ωB97M-V/SMD//B3LYP-D4 with no outer waters gives aqueous [Zn(P2O7)(H2O)4]²⁻ (octahedral, singlet, ligand bound by 2 phosphoryl O; ligand, in any protonation state: pyrophosphate) a Wiberg bond order from Zn to the ligand's phosphoryl O of 0.14 and a Wiberg bond order between Zn and coordinated water of 0.10.

ωB97M-V/SMD//B3LYP-D4 with no outer waters gives the neutral complex [Zn(C₂H₆O₇P₂)(H₂O)₄] in water (octahedral, singlet, ligand bound by 2 phosphoryl O, protonated at alcohol O and phosphoryl O ×2; ligand, in any protonation state: 1-hydroxyethane-1,1-diphosphonate) a Wiberg bond order from Zn to the ligand's phosphoryl O of 0.12, a lowest Wiberg index between zinc and an aqua ligand of 0.10 and a greatest Zn–O_w Wiberg index among the water ligands of 0.11.